{"formula": "Zr4AsTe5", "sg": "R-3m", "xc": "r2SCAN", "average volume per atom [Å³ per atom]": 28.3}
{"formula": "Mg3HfIr4", "sg": "P4/mmm", "xc": "r2SCAN", "average volume per atom [Å³ per atom]": 15.3}
{"formula": "AgZnCl3", "sg": "C2/c", "xc": "r2SCAN+rVV10", "average volume per atom [Å³ per atom]": 23.4}
{"formula": "Mg3CdS4", "sg": "R-3m", "xc": "HSEsol", "average volume per atom [Å³ per atom]": 17.9}
{"formula": "Ca3Al2Ge2", "sg": "Immm", "xc": "r2SCAN", "average volume per atom [Å³ per atom]": 24.8}
{"formula": "HP-LaPdSn", "xc": "r2SCAN+rVV10", "average volume per atom [Å³ per atom]": 23.7}
{"formula": "Zr5Sn2C3", "sg": "R-3m", "xc": "r2SCAN", "average volume per atom [Å³ per atom]": 17.1}
{"formula": "Mg3Ga3Al", "sg": "Imm2", "xc": "r2SCAN", "average volume per atom [Å³ per atom]": 18.6}